DFT results

oxygen on Ru(0001), after 1000 L of O2 at 250 K
functional: kinetic Monte Carlo on r²SCAN (VASP)
Θ(O): 0.75 ML